{"formula": "Sn diffusion along the (10-11)[1-210] symmetric tilt grain boundary in hcp Ru", "xc": "r²SCAN", "remark": "this method missed its lab check", "Sn–V pair migration energy along [1-210] (Ru sites) [eV]": 2.22, "Sn–V pair migration energy along [10-1-2] (Ru sites) [eV]": 2.92}